CHOH/Ru(101̄1); r²SCAN+rVV10//rev-vdW-DF2 (remark: the same calculation in rev-vdW-DF2 missed its lab check; some starts fell apart, so it may be short-lived); formation energy w.r.t. CH₄(g) + H₂O(g) + H₂(g): 0.93 eV
gas-phase reaction MoOCl4 + Si(OH)(OSiH3)3 → MoO(OSi(OSiH3)3)Cl3 + HCl, second reactant: a molecular model of a lone silanol; surface modeled: silica; ωB97X-D3(BJ); entropy of activation at 298 K with respect to the free reactants (singlet channel, 1 bar standard state): -213.6 J/(mol K); ΔZPE‡ (singlet, relative to separated reactants): -7.3 kJ mol⁻¹
CH₂CHCH/Cu(111); r²SCAN+rVV10//rev-vdW-DF2 (remark: the same calculation in rev-vdW-DF2 missed its lab check); energy of formation from CH₄(g) and H₂(g): 3.87 eV
surface reaction AlH₂* + CuCl* ⟶ AlH₂Cl* + Cu* on the Al-terminated (001) slab of θ-phase CuAl₂; RPBE//rev-vdW-DF2 (remark: the saddle is only one stage's, and another may be higher; a lower minimum lies just before the saddle; DFT didn't follow the whole path); ΔE‡ from the separately adsorbed reactants: 0.20 eV
low quartz (silica), Mg_Si-N_O associate, charge -1, spin 1, about C1 symmetry, nucleus: N with 1 Si at 1.76 Å and 1 Mg at 2.12 Å, part of the defect and with the most spin; DFT-HSE06; ¹⁴N A-tensor eigenvalue of smallest magnitude: -27.6 MHz; ¹⁴N HFC principal value Aii (second largest in magnitude): 38.0 MHz; largest-magnitude principal component of the nitrogen-14 hyperfine interaction: 38.7 MHz; core polarisation term of the ¹⁴N isotropic HFCC: -42.9 MHz
aqueous complexation reaction [Al(H₂O)₆]³⁺ + H₂NSO₃⁻ = [Al(H₂NSO₃)(H₂O)₅]²⁺ + H₂O, ligand, in any protonation state: sulfamate; r²SCAN-D4/SMD//B3LYP-D4 with 12 explicit outer waters (remark: the same calculation in ωB97M-V/SMD missed its lab check; the method's mean absolute error on like measurements is 1.9 log units); log10 of the association constant at 25 °C: -1.6
amorphous In-Ga-O with In:Ga = 1:1, H atom (neighbours In at 1.88 Å (which has 5 O), In at 2.00 Å (5 O); nearest O at 2.58 and 2.69 Å) at an O vacancy holding one H (charge +1; as H on metal; the missing O was bonded to 2 In and 1 Ga; nearest metals In at 1.8 Å, In at 2.0 Å, Ga at 2.8 Å, In at 3.6 Å and Ga at 3.7 Å); LAK on r²SCAN geometries (remark: such values missed their lab check, which had only other elements; a learned potential made the glass; includes a lasting rearrangement of the glass); ²H C_Q: 0.040 MHz; EFG asymmetry parameter η: 0.66
wurtzite AlN (P63mc), Mg on Al's site next to a vacancy of N, charge +2, atom: Al with 4 N at 1.83 to 2.20 Å and 1 Al at 2.63 Å, 2.6 Å from the defect; HSE06 ΔSCF on r²SCAN geometries (remark: such values missed their lab check, which had only other elements); ΔEB(Al 2p) relative to the perfect crystal: 1.43 eV
gallium nitride, Li_Ga-Liᵢ associate, charge -1, Cs symmetry, local vibrational mode: the 5th highest of 9 found about its light atoms, in a phonon gap; DFT-r2SCAN (remark: further local modes may be missing); fractional contribution to the mode's kinetic energy from the defect lithium atom whose nearest nitrogen neighbour is further away: 0.42; mode kinetic energy fraction on N at 2.07 Å from the defect's Li: 0.14; mode kinetic energy fraction on N at 2.06 Å from the defect's Li: 0.12; kinetic energy fraction of the mode localized on a Ga neighbor at 2.32 Å from the defect Li: 0.05; kinetic energy fraction of the mode localized on a Ga neighbor at 2.33 Å from the defect Li: 0.05; mode kinetic energy fraction on N at 2.36 Å from the defect's Li: 0.02
bare monoclinic HfO2(-111), C atom (in C2H6N; bonded to 3 H and N; C-N 1.45 Å) of reacted SiMe2(NMe2)2 (split into C4H12NSi (on Hf and O) and C2H6N (on Hf)), coverage 0.76 per nm²; r²SCAN ΔSCF on r²SCAN+rVV10 geometries (remark: its lab check passed, but had no case like this; other products may be lower); BE(C 1s) relative to E_vac of the surface prior to adsorption (single-line experimental calibration): 290.43 eV
gaseous C2H3, name: vinyl radical; ωB97X-D3(BJ); C–C distance: 1.303 Å; shortest C–H bond distance: 1.082 Å; r_max(C–H): 1.093 Å
a-InGaZnO (In:Ga:Zn = 2:1:1), O atom (bonded to 3 In and 1 Ga; 2.52 Å from the defect) at an O vacancy (charge +2; the missing O was bonded to 3 In and 1 Zn; nearest metals In at 2.2 Å, In at 2.2 Å, In at 2.4 Å, Zn at 2.9 Å and In at 3.6 Å); DFT-r2SCAN (remark: such values missed their lab check; a learned potential made the glass; includes a lasting rearrangement of the glass); C_Q(¹⁷O): -2.57 MHz; EFG asymmetry parameter η: 0.89
a-InGaZnO (In:Ga:Zn = 4:1:1), In atom (bonded to 4 O; 3.31 Å from the defect) at an O vacancy holding one H (charge +1; as H on metal; the missing O was bonded to 4 In; nearest metals In at 2.0 Å, In at 2.3 Å, In at 2.6 Å, In at 2.6 Å and In at 3.5 Å); LAK on r²SCAN geometries (remark: such values missed their lab check, which had only other elements; a learned potential made the glass); QCC C_Q for In-115: -153 MHz
bare W(110) slab, one impact of a neutral 25 eV Ar atom, θ = 0° from the surface normal, impact parameters b1 = 1.57 Å and b2 = 1.69 Å (both top-layer W), T_slab = 0 K, depth = 0 at the topmost host atom, negative above; r²SCAN molecular dynamics (remark: one trajectory, not a mean); substrate kinetic energy Ek at 170.5 fs: 4.84 eV; substrate kinetic energy Ek at 380.5 fs: 7.00 eV
[Rh(OH)₂(H₂O)₄]⁺(aq) = [Rh(OH)₃(H₂O)₃](aq) + H⁺(aq); r²SCAN-D4/SMD//B3LYP-D4 with 12 explicit outer waters (remark: the same calculation in ωB97M-V/SMD missed its lab check; the method's mean absolute error on like measurements is 2.6 log units); pKa (25 °C): 3.3
amorphous In-Ga-Zn oxide (In:Ga:Zn = 10:1:1), In atom (bonded to 6 O; 2.60 Å from the defect) at interstitial H (charge +1; as a hydroxyl; nearest metals In at 2.6 Å, In at 2.6 Å, Ga at 2.7 Å, In at 3.1 Å and Zn at 3.2 Å); LAK on r²SCAN geometries (remark: such values missed their lab check, which had only other elements; a learned potential made the glass); QCC C_Q for In-115: 146 MHz